Calculations on the reaction MoCl4(g) + 2/3 B2H6(g) → Mo(s) + 4/3 BCl3(g) + 2 H2(g) with RPBE//rev-vdW-DF2 (remark: this method missed its lab check, putting depositions too far uphill) yield an electronic contribution to the reaction energy of -0.86 eV, a reaction free energy ΔG(T = 200 °C, pi = 1 bar for each gas) of -1.86 eV, a reaction free energy ΔG(T = 300 °C, pi = 1 bar for each gas) of -2.01 eV and a reaction free energy ΔG(T = 400 °C, pi = 1 bar for each gas) of -2.18 eV.
With PBEsol, we obtain for the band of the C-C stretch of CH bonded to two C (mixed with the skeletal bend at CH bonded to two C; bend of CH bonded to two C; the 4th highest in wavenumber of 4 such; one mode per cell) at the reacting site after the step O-H* + SiPh(OMe)3 → O-SiPh(OMe)2* + MeOH on a-SiO2 with 4.1 surface OH sites per nm² (1.5 nm² supercell) (remark: not checked against measurements; one small patch, and a learned potential made the glass; the product may have lower forms) an out-of-plane IR intensity per cell of 1.5 km/mol.
Calculations on Hf substituting for Nb at the (112) coherent twin boundary in Nb (Im-3m) (translated along the interface relative to the ideal geometry) with r²SCAN yield a QTAIM charge of Hf in the site adjacent to the fault plane of 0.73 e, a shortest interatomic distance from Hf at the site adjacent to the fault plane (closest site) of 2.857 Å, a Bader charge of Hf far from the fault of 0.74 e, a distance between Hf and its closest neighboring atom, far from the fault of 2.919 Å and a ΔV_rel at a site remote from the fault plane of 3.7 Å³.
Calculations on a N2 molecule at an interstitial site in amorphous InGaZnO with an In:Ga:Zn ratio of 5:1:6 (void-edge site that at charge 0 holds an end-on N2 molecule, distal N not bonded to a metal, proximal N 2.57 Å from In, Fermi energy at the conduction band bottom, N2 gas as reference) with HISS (remark: a learned potential made the glass; not checked against measurements; without dispersion; one site in one model) yield a defect formation energy E^f[X^q] for q = 0 of 1.36 eV.
With DD-RSH-CAM, we obtain for an yttrium atom occupying a zinc lattice site in Zn2SnO4 (P4122) (at the 4c position, 4 × O at ⟨d⟩ = 1.99 Å) a nearest-neighbour distance dNN of Y (neighbour: O), charge +1 of 2.10 Å and an Y displacement from the ideal lattice site, charge state +1 of 0.02 Å.
With CCSD(T)//ωB97X-D3(BJ), we obtain for gaseous GeH2(SMe2) (name: (dimethyl sulfide)dihydridogermanium) (remark: not checked against measurements) an ionisation energy (vertical) of 7.94 eV, an adiabatic IE of 7.26 eV, an AEA (anion consists of loosely bound fragments) of 0.41 eV and an anion VDE (anion is a weakly bound complex of fragments) of 1.35 eV.
With r²SCAN, we obtain for an In atom (with a share of the trapped electrons; neighbours O at 2.08, 2.15 and 2.20 Å; nearest metal Ga at 2.75 Å; 1.77 Å from the defect) at an O vacancy (charge 0; the missing O was bonded to 1 In and 3 Ga; nearest metals In at 1.8 Å, Ga at 2.0 Å, Ga at 2.3 Å, Ga at 2.3 Å and Zn at 3.5 Å) in amorphous multicomponent oxide with In, Ga and Zn cations in a mole ratio of 2:3:1 (remark: such values missed their lab check, which had only other elements; a learned potential made the glass) a quadrupole coupling constant C_Q of ¹¹⁵In of -281 MHz and a quadrupole asymmetry parameter η of 0.73.
Calculations on NH2* on NH-precovered Ir(111), 7.8 NH nm⁻² (1.03 nm² surface supercell) with r²SCAN+rVV10//rev-vdW-DF2 (remark: the same calculation in rev-vdW-DF2 missed its lab check on clean surfaces) yield an E_f (vs. NH3(g), H2(g)) of 0.10 eV and an adsorption energy difference from the bare surface (positive if weaker) of 0.71 eV.
With ωB97M-V/C-PCM//B3LYP-D4, we obtain for the aqueous oxidation of the Si-P bond of SiH2(OH)-PH2 (a cluster model of phosphorus-doped silicon) by peracetic acid (1 M etchant, +3 explicit H2O, multi-step oxidation) (remark: this method missed its lab check; in ωB97M-V/SMD it lies below a neighboring minimum, so is no barrier from that side) a Gibbs energy of the fifth transition state relative to the separated reactants (Si-P breaks and 2 H transfers, 25 °C) of -296.6 kJ/mol.
With r²SCAN, we obtain for an O atom (bonded to 3 In and 1 Zn; 3.49 Å from the defect) at an O vacancy (charge 0; the missing O was bonded to 2 In and 2 Zn; nearest metals Zn at 1.5 Å, Zn at 1.9 Å, In at 1.9 Å, In at 2.4 Å and Ga at 3.5 Å) in amorphous phase of InGaZnO4 (270 K/ps quench) (remark: such values missed their lab check; a learned potential made the glass) a nuclear quadrupole coupling constant C_Q of ¹⁷O of 3.30 MHz and a quadrupole asymmetry parameter η of 0.83.
Calculations on a bismuth atom occupying a silicon lattice site in 3C-SiC with r²SCAN with HSE06 band edges (remark: a further charge may be stable; this method missed its lab check) yield a q_max (stable charge states) of 1 e and a q_min (lowest stable charge state) of 0.00 e.
With HSE06 on r²SCAN geometries, we obtain for a Zn atom (bonded to 4 O; 2.91 Å from the defect) at an O vacancy holding one H (charge -1; as H on metal; the missing O was bonded to 1 In and 2 Ga; nearest metals Ga at 1.5 Å, In at 1.6 Å, Ga at 2.3 Å, Ga at 3.3 Å and Zn at 3.6 Å) in amorphous multicomponent oxide with In, Ga and Zn cations in a mole ratio of 1:4:1 (remark: such values missed their lab check; a learned potential made the glass; metals trap two of the electrons, and in HSE06 such forms are almost never as stable as charge +1) a C_Q(⁶⁷Zn) of -23.1 MHz.